First-principles data

Within r2SCAN+rVV10, RuCp2 adsorbed on bare TiN(111), ending in Ti (coverage 1.08 per nm², intact) (remark: partly dissociated, with a bond stretched by over 18%; may include a change of the slab's magnetic state; the slab's magnetism is unchecked; the slab's magnetism is probably much exaggerated; at best metastable, as a reacted form is lower in r2SCAN+rVV10) is found to have a shortest adsorbate–surface Ru–Ti distance of 2.57 Å, a shortest adsorbate–surface C–Ti distance of 2.04 Å, a shortest adsorbate–surface H–Ti distance of 1.92 Å, a largest change in Ru-C bond length on adsorption of 0.933 Å, a largest Δd(C-C) on adsorption of 0.165 Å and a largest change in C-H bond length on adsorption of 0.106 Å.